Calculated properties

compound, symmetry, system, functional, mean atomic volume [A^3/atom]
MgAg2Cu, "I4/mmm, #139", ε_biax = -2.4% in the (110) plane, r2SCAN+SOC, 16
TiPtRu2, P4/mmm, -, DFT (r2SCAN), 14